Simulation summary

With r2SCAN+D3(BJ), we obtain for NbTe2IBr [P-1] a computed band gap of 0.5 eV.

Calculations on monoclinic ZrSnNa₂Te₄ [P2/m] with PBEsol yield a bulk modulus of 32 GPa.